Computed values

r2SCAN meta-GGA gives B4N3P (Cm) a formation energy per atom of -0.7 eV atom⁻¹.

r2SCAN meta-GGA gives TaY₃O₇ (#67) (remark: doubtful: it includes the strain energy of another functional's geometry) a formation energy per atom of -3.5 eV atom⁻¹.

optB88-vdW predicts that HfSe₂ (#194) has a formation energy per atom of -1.2 eV atom⁻¹.

r2SCAN meta-GGA gives PtFe5 (P-3m1) (remark: doubtful: it includes the strain energy of another functional's geometry) a formation energy per atom of 0.0 eV atom⁻¹.

DFT (PBE) gives SnGeO₄ (#65) a formation energy per atom of -1.6 eV atom⁻¹.

MACE-MPA-0 (machine-learned potential) gives Sn2Pb7Si (R3m) a formation energy per atom of 0.3 eV atom⁻¹.

MACE-MPA-0 (machine-learned potential) gives Ag₃Co (#166) a formation energy per atom of 0.3 eV atom⁻¹.

PET-OMAD-S (machine-learned potential) gives AlGa₂P₃ (#156) a formation energy per atom of -0.5 eV atom⁻¹.

DFT (PBEsol) predicts that SrSnZr2O6 (P4/mmm) has a formation energy per atom of -2.9 eV atom⁻¹.

DFT (PBE) predicts that Ni₂NbZrGe₂ (#6) has a formation energy per atom of -0.6 eV atom⁻¹.

DFT (PBEsol) gives NbPbO₃ (#221) a formation energy per atom of -2.1 eV atom⁻¹.

DFT (PBEsol) predicts that Mg₂SnPb₂S₅ (#160) has a formation energy per atom of -0.9 eV atom⁻¹.

PET-OMat-S (machine-learned potential) predicts that GaCdGeH (#156) has a formation energy per atom of 0.3 eV atom⁻¹.

r2SCAN meta-GGA predicts that AgBaAs (#194) has a formation energy per atom of -1.0 eV atom⁻¹.

DFT (PBEsol) gives GaAuRb₂Br₆ (#225) a formation energy per atom of -1.1 eV atom⁻¹.

DFT (PBEsol) gives SnSiO4 (P21) a formation energy per atom of -2.0 eV atom⁻¹.